Crystal  Space group  Functional  Electron effective mass [m_e]
ScAlGa2O6  Cm  r2SCAN  0.37